First-principles data

[PET-OMat-S+D3(BJ) (machine-learned potential)] chalcopyrite magnesium germanium arsenide, pressurized to 1.5 GPa: V/N = 24.0 Å³/atom
[HSE06 hybrid DFT] YZnGa3 (I4mm, #107): V/N = 18.8 Å³/atom
[WC] AlB4P4Sb (Imm2, #44): DOS within ~0.2 eV of EF = 0.037 states/eV per atom
[DFT (PBEsol)] CdHg5S2Se4 (P1), +0.5% biaxial strain in the (001) plane: frequency of the lowest Γ-point optical mode (negative values denote imaginary frequencies) = 22.23 cm^-1
[r2SCAN meta-GGA] Cs2PdBr4 (I4/mmm): V/N = 43.0 Å³/atom
[r2SCAN meta-GGA] L12 TiNi3 (Pm-3m, #221): DOS within ~0.4 eV of EF = 0.686 states/eV per atom
[HSE06 hybrid DFT] ordered Mg0.5Hg0.5S0.75Se0.25 (R3m, #160), biaxial ε∥ = -3%, (11-20) plane: V/N = 24.3 Å³/atom
[DFT (PBEsol)] ordered In1.5Al1.5NAs2 (P3m1, #156): bulk modulus K = 79 GPa
[r2SCAN meta-GGA] Ta2Pt2In (I4/mmm, #139): E_f = -0.50 eV/atom
[HSE12s] 1T-vanadium ditelluride: largest local spin magnetic moment μ_spin = 1.968 μ_B
[r2SCAN meta-GGA] IrAl3 (Pm-3n, #223): V/N = 14.4 Å³/atom
[SCAN] NbMo2Al9 (Fmmm, #69): V/N = 15.1 Å³/atom
[r2SCAN meta-GGA] MgGa2HfO6 (R3, #146): total (electronic + ionic) dielectric constant = 15.1
[HSE12s] PtPbF6 (R-3, #148) (remark: doubtful: it relaxed to a cell whose proportions differ from the given one's by over 8%): V/N = 18.3 Å³/atom
[HSE06 hybrid DFT] ordered Zr2Sn0.5Ge0.5 (Imma, #74): V/N = 21.4 Å³/atom
[DFT (PBEsol)] La3LuCo4Si4 (I4mm, #107) (remark: doubtful: it relaxed to a cell whose proportions differ from the given one's by over 8%): DOS within ~0.4 eV of EF = 0.770 states/eV per atom, G_VRH = 36.37 GPa, E_VRH = 92.71 GPa, highest Γ-point phonon frequency of the simulation cell = 375.3 cm^-1, mixing energy relative to LaCoSi and LuCoSi in the P4/nmm structure = 16.63 meV/atom, Poisson's ratio (Voigt–Reuss–Hill average) = 0.275